Simulation summary

[DD-PBE0 on HSE06 geometries] monoclinic HfO2 [P21/c], S on O's site next to interstitial Cu, charge +2, spin 1/2, on the O site with 3 Hf at a mean 2.08 Å, about C1 symmetry: net spin magnetization summed over all Cu sites = 0.55 electrons, net spin magnetization summed over all Hf sites = -0.01 electrons, net spin magnetization summed over all O sites = 0.32 electrons, net spin magnetization summed over all S sites = 0.14 electrons
[HSE06 on r2SCAN geometries] non-crystalline In–Ga–Zn oxide with [In]:[Ga]:[Zn] = 1:3:6, O atom (bonded to 1 In and 2 Ga; 2.97 Å from the defect) at interstitial H (charge -1; as H on metal; nearest metals Ga at 1.6 Å, Ga at 2.0 Å, Ga at 2.9 Å, In at 3.0 Å and Zn at 3.3 Å) (remark: such values missed their lab check; a learned potential made the glass; usually not the lowest form at this charge): electric quadrupole coupling constant C_Q of the O-17 nucleus = 6.11 MHz
[PBEsol (partly with r2SCAN force constants) + T-matrix and Boltzmann transport] α-Ga₂O₃, Ni_Ga, 1 × 10^20 defects per cm^3, each with charge -1 and 2 unpaired electrons, no phonon scattering by free carriers (remark: the same calculation in r2SCAN missed its lab check on dopants that give free carriers; the defect's scattering is probably a little low; leaves out scattering by the defect's spin or reorientation): 300 K lattice thermal conductivity k⊥c = 14.8 W/m·K, κph(300 K) along c = 15.3 W/m·K
[HSE06-D3(BJ)//r2SCAN+rVV10 with a ωB97M-V cluster correction] (101) face of α-cristobalite (SiO₂) bearing 4.9 single silanols (≡Si–OH) per square nanometre, reaction O-SiH3* + MeNH2 → O-SiH2(NHMe)* + H2 (co-reactant's ligand exchange; following O-H* + SiH3(NiPr2) → O-SiH3* + HNiPr2; the grafted Si is bonded to one O of the surface), 1.63 nm² surface cell (remark: r2SCAN+rVV10 missed its lab check on barriers; a higher saddle may lie on the way): intrinsic activation energy (adsorbed state to transition state) = 1.50 eV, ΔETS (vs. separated reactants) = 0.63 eV, reverse activation barrier Ea,r with respect to the adsorbed products = 1.48 eV
[ωB97X-D3(BJ)] gas-phase protonolysis of the Cp ligand of Ir(cod)Cp by CH₃OH, forming Ir(CH₃O)(cod) and CpH, cod: 1,5-cyclooctadiene: singlet TS entropy relative to isolated reactants (T = 298 K, p = 1 bar) = -178.0 J/(mol K), ΔZPE‡ (singlet, relative to separated reactants) = -6.6 kJ mol⁻¹
[ωB97M-V//ωB97X-D3(BJ)] gas-phase ligand exchange Ti(N(CH3)2)2Cl2 + SiH3N(CH3)2 → Ti(N(CH3)2)3Cl + SiH3Cl (remark: not checked against measurements): enthalpy of reaction at 298 K = 27.8 kJ mol⁻¹, ΔG of reaction at 100 °C and 1 bar = 39.8 kJ mol⁻¹, ΔG of reaction at 200 °C and 1 bar = 43.2 kJ mol⁻¹, ΔG of reaction at 300 °C and 1 bar = 46.7 kJ mol⁻¹, ΔG of reaction at 400 °C and 1 bar = 50.2 kJ mol⁻¹
[r2SCAN meta-GGA] Ga segregated to the coincidence interface between Mo(110) and body-centered cubic Ta(110), Γ = 1/0.63 atoms/nm², 9:8 interface supercell, twisted by 19.5°, Ta lattice strained 1.1% and 1.1% (remark: not checked against measurements; an idealized interface, with no sites tried inside the Ta; an atom of the conductor has entered the other material): impurity segregation energy at the cleaved Ta surface with respect to a substitutional site in the Mo bulk (negative values favour segregation) = -1.53 eV
[TASK on r2SCAN+rVV10 geometries] metal-ferroelectric-metal stack of (111)-oriented Pca2_1 Hf₀.₅Zr₀.₅O₂ and Pt(111) electrodes at zero bias, 6 cation planes thick, ordered alloy, fcc Pt strained to fit the film, abrupt single-domain model, polarization counted from cubic fluorite, with 1/2 H added for each outermost cation at its top interface (remark: not checked against measurements; an electrode reconstructed): difference in average electron barrier height of the two interfaces (polarization up minus down) = 0.07 eV
[r2SCAN+rVV10] In_4 cluster on the clean TiC(100) surface, adsorbed without reacting with the surface (remark: this method missed its lab check): total energy difference, heaped or upright configuration minus flat-lying configuration = 0.88 eV
[HISS + transition-state theory with a kT/h prefactor] O vacancy near the SiO₂/strained-Si₀.₅Ge₀.₅(001) interface, strain set by Si, 0.9 Å into the Si0.5Ge0.5 from interface 1, total charge 0, reaction: Si-Si + HF → Si-F + H-Si (remark: one path at one site in one model; the reactants have a lower arrangement; not checked against measurements): common logarithm of the forward rate coefficient in s⁻¹, with zero-point correction, at 125 °C = 3.0, common logarithm of the forward rate coefficient in s⁻¹, with zero-point correction, at 400 °C = 7.3
[r2SCAN+rVV10] bare Mo(110) surface, band of the rock of CH3 bonded to C (mixed with the C-C stretch of CH3 bonded to C; the 3rd highest in wavenumber of 3 such; 2 modes per cell) at the reacting site after the step AlMe2(OiPr) → AlMe(OiPr)* + Me*, 1.1 nm² supercell (remark: not checked against measurements; the product may have lower forms): surface-normal component of the infrared intensity per cell = 3.0 km/mol
[HSE06 hybrid DFT] MgO, Na_Mg–Na_Mg complex, charge -1, spin 1/2, about C2v symmetry, nucleus: O with 6 Mg at 2.11 to 2.19 Å, 2.64 Å from the atom with the most spin (remark: HSE06, which gave the structure, may spread the hole too far): isotropic ¹⁷O HFCC = -22.5 MHz, anisotropic ¹⁷O hyperfine coupling constant b (A∥ = a + 2b) = -32.6 MHz, e²qQ/h for ¹⁷O = -3.83 MHz, EFG asymmetry (Vxx − Vyy)/Vzz = 0.14, spin density integrated over the atom's Voronoi cell = 0.198 electrons, local s-channel spin population (PAW-sphere projection) = 0.004 electrons